Calculated properties

AlB2O6Y (R-3), temperature: 300, grain: 20
functional: PBEsol
phonon thermal conductivity κph in the best heat-conducting direction at 300 K (Boltzmann transport, PBEsol functional): 11.20 W/m-K
average lattice thermal conductivity of the isotopically pure crystal at 300 K (BTE, PBEsol): 10.42 W/m-K
proportion of heat-carrying phonon scattering caused by 4-phonon interactions at 300 K (Peierls-Boltzmann equation, DFT-PBEsol): 4.2 %
phonon mean free path at 50% cumulative lattice thermal conductivity at 300 K (BTE, PBEsol): 45.0 nm
κ_lat (a axis, 300 K, PBEsol BTE): 11.20 W/m-K
lattice thermal conductivity along the b axis at 300 K from the Boltzmann transport equation with PBEsol: 11.20 W/m-K

ordered Mg0.5Zn0.5O (P-4m2), temperature: 300
functional: PBEsol
phonon thermal conductivity κph in the best heat-conducting direction at 300 K (Boltzmann transport, PBEsol functional): 42.97 W/m-K
average lattice thermal conductivity of the isotopically pure crystal at 300 K (BTE, PBEsol): 42.17 W/m-K
proportion of heat-carrying phonon scattering caused by 4-phonon interactions at 300 K (Peierls-Boltzmann equation, DFT-PBEsol): 6.5 %
phonon mean free path at 50% cumulative lattice thermal conductivity at 300 K (BTE, PBEsol): 85.5 nm
κ_lat (a axis, 300 K, PBEsol BTE): 42.97 W/m-K
lattice thermal conductivity along the b axis at 300 K from the Boltzmann transport equation with PBEsol: 42.97 W/m-K

zircon LuO4V, temperature: 300
functional: PBEsol
phonon thermal conductivity κph in the best heat-conducting direction at 300 K (Boltzmann transport, PBEsol functional): 6.85 W/m-K
average lattice thermal conductivity of the isotopically pure crystal at 300 K (BTE, PBEsol): 6.14 W/m-K
proportion of heat-carrying phonon scattering caused by 4-phonon interactions at 300 K (Peierls-Boltzmann equation, DFT-PBEsol): 7.0 %
phonon mean free path at 50% cumulative lattice thermal conductivity at 300 K (BTE, PBEsol): 23.5 nm
κ_lat (a axis, 300 K, PBEsol BTE): 5.77 W/m-K
lattice thermal conductivity along the b axis at 300 K from the Boltzmann transport equation with PBEsol: 5.77 W/m-K
measured: thermal conductivity 7.96 W/(m K) (zircon type, along a)

As2InK2Rb (Ibam), temperature: 300
functional: PBEsol
phonon thermal conductivity κph in the best heat-conducting direction at 300 K (Boltzmann transport, PBEsol functional): 0.53 W/m-K
average lattice thermal conductivity of the isotopically pure crystal at 300 K (BTE, PBEsol): 0.50 W/m-K
proportion of heat-carrying phonon scattering caused by 4-phonon interactions at 300 K (Peierls-Boltzmann equation, DFT-PBEsol): 25.0 %
phonon mean free path at 50% cumulative lattice thermal conductivity at 300 K (BTE, PBEsol): 3.2 nm
κ_lat (a axis, 300 K, PBEsol BTE): 0.51 W/m-K
lattice thermal conductivity along the b axis at 300 K from the Boltzmann transport equation with PBEsol: 0.46 W/m-K

F2O10PbTa3TeTl (P212121), temperature: 300
functional: PBEsol
phonon thermal conductivity κph in the best heat-conducting direction at 300 K (Boltzmann transport, PBEsol functional): 0.73 W/m-K
average lattice thermal conductivity of the isotopically pure crystal at 300 K (BTE, PBEsol): 0.68 W/m-K
proportion of heat-carrying phonon scattering caused by 4-phonon interactions at 300 K (Peierls-Boltzmann equation, DFT-PBEsol): 12.8 %
phonon mean free path at 50% cumulative lattice thermal conductivity at 300 K (BTE, PBEsol): 1.0 nm
κ_lat (a axis, 300 K, PBEsol BTE): 0.61 W/m-K
lattice thermal conductivity along the b axis at 300 K from the Boltzmann transport equation with PBEsol: 0.73 W/m-K

CaPbSnTe3 (Imm2), temperature: 300
functional: PBEsol
phonon thermal conductivity κph in the best heat-conducting direction at 300 K (Boltzmann transport, PBEsol functional): 2.95 W/m-K
average lattice thermal conductivity of the isotopically pure crystal at 300 K (BTE, PBEsol): 1.84 W/m-K
proportion of heat-carrying phonon scattering caused by 4-phonon interactions at 300 K (Peierls-Boltzmann equation, DFT-PBEsol): 17.8 %
phonon mean free path at 50% cumulative lattice thermal conductivity at 300 K (BTE, PBEsol): 12.8 nm
κ_lat (a axis, 300 K, PBEsol BTE): 1.33 W/m-K
lattice thermal conductivity along the b axis at 300 K from the Boltzmann transport equation with PBEsol: 2.95 W/m-K

BaCaMgN4W (P21/c), temperature: 300
functional: PBEsol
phonon thermal conductivity κph in the best heat-conducting direction at 300 K (Boltzmann transport, PBEsol functional): 4.03 W/m-K
average lattice thermal conductivity of the isotopically pure crystal at 300 K (BTE, PBEsol): 3.11 W/m-K
proportion of heat-carrying phonon scattering caused by 4-phonon interactions at 300 K (Peierls-Boltzmann equation, DFT-PBEsol): 9.7 %
phonon mean free path at 50% cumulative lattice thermal conductivity at 300 K (BTE, PBEsol): 23.4 nm
κ_lat (a axis, 300 K, PBEsol BTE): 2.00 W/m-K
lattice thermal conductivity along the b axis at 300 K from the Boltzmann transport equation with PBEsol: 4.03 W/m-K

GeSn2Te3 (P3m1), temperature: 300
functional: PBEsol
phonon thermal conductivity κph in the best heat-conducting direction at 300 K (Boltzmann transport, PBEsol functional): 1.89 W/m-K
average lattice thermal conductivity of the isotopically pure crystal at 300 K (BTE, PBEsol): 1.85 W/m-K
proportion of heat-carrying phonon scattering caused by 4-phonon interactions at 300 K (Peierls-Boltzmann equation, DFT-PBEsol): 20.1 %
phonon mean free path at 50% cumulative lattice thermal conductivity at 300 K (BTE, PBEsol): 5.2 nm
κ_lat (a axis, 300 K, PBEsol BTE): 1.89 W/m-K
lattice thermal conductivity along the b axis at 300 K from the Boltzmann transport equation with PBEsol: 1.89 W/m-K

Ga3In2NO6 (R3m), temperature: 300
functional: PBEsol
phonon thermal conductivity κph in the best heat-conducting direction at 300 K (Boltzmann transport, PBEsol functional): 21.50 W/m-K
average lattice thermal conductivity of the isotopically pure crystal at 300 K (BTE, PBEsol): 18.92 W/m-K
proportion of heat-carrying phonon scattering caused by 4-phonon interactions at 300 K (Peierls-Boltzmann equation, DFT-PBEsol): 4.8 %
phonon mean free path at 50% cumulative lattice thermal conductivity at 300 K (BTE, PBEsol): 97.2 nm
κ_lat (a axis, 300 K, PBEsol BTE): 21.50 W/m-K
lattice thermal conductivity along the b axis at 300 K from the Boltzmann transport equation with PBEsol: 21.50 W/m-K

TaBO4 (I41/amd), temperature: 300
functional: PBEsol
phonon thermal conductivity κph in the best heat-conducting direction at 300 K (Boltzmann transport, PBEsol functional): 52.13 W/m-K
average lattice thermal conductivity of the isotopically pure crystal at 300 K (BTE, PBEsol): 46.31 W/m-K
proportion of heat-carrying phonon scattering caused by 4-phonon interactions at 300 K (Peierls-Boltzmann equation, DFT-PBEsol): 2.4 %
phonon mean free path at 50% cumulative lattice thermal conductivity at 300 K (BTE, PBEsol): 198.5 nm
κ_lat (a axis, 300 K, PBEsol BTE): 43.18 W/m-K
lattice thermal conductivity along the b axis at 300 K from the Boltzmann transport equation with PBEsol: 43.18 W/m-K

Hg2Ni3O8Te (P4332), temperature: 300
functional: PBEsol
remark: without scattering by electrons or spins
phonon thermal conductivity κph in the best heat-conducting direction at 300 K (Boltzmann transport, PBEsol functional): 1.10 W/m-K
average lattice thermal conductivity of the isotopically pure crystal at 300 K (BTE, PBEsol): 1.10 W/m-K
κ_lat (a axis, 300 K, PBEsol BTE): 1.10 W/m-K
lattice thermal conductivity along the b axis at 300 K from the Boltzmann transport equation with PBEsol: 1.10 W/m-K
κ_lat,c (300 K, BTE, PBEsol): 1.10 W/m-K

Cd2LaP3Zn (Cmcm), temperature: 300
functional: PBEsol
phonon thermal conductivity κph in the best heat-conducting direction at 300 K (Boltzmann transport, PBEsol functional): 6.51 W/m-K
average lattice thermal conductivity of the isotopically pure crystal at 300 K (BTE, PBEsol): 4.76 W/m-K
proportion of heat-carrying phonon scattering caused by 4-phonon interactions at 300 K (Peierls-Boltzmann equation, DFT-PBEsol): 11.4 %
phonon mean free path at 50% cumulative lattice thermal conductivity at 300 K (BTE, PBEsol): 26.8 nm
κ_lat (a axis, 300 K, PBEsol BTE): 6.51 W/m-K
lattice thermal conductivity along the b axis at 300 K from the Boltzmann transport equation with PBEsol: 5.97 W/m-K